Simulation summary

[DFT-HSE06] Cs2PdClF5 (I4mm, tetragonal): computed band gap = 3.63 eV
[r2SCAN+rVV10] Tl2BrCl (Fd-3m, cubic): energy of formation = -1.05 eV/atom
[DFT-r2SCAN] KPb2Ta3O10 (P1, triclinic): shear modulus = 38 GPa, Young's modulus = 100 GPa
[r2SCAN+rVV10] CsAlTe2 (I4/mcm, tetragonal): net moment = 0.00 μB/atom